First-principles data

Cu5PtNi2 (I4/mmm) was studied in AM05+SOC, where its calculated electronic band gap equals 0.00 eV.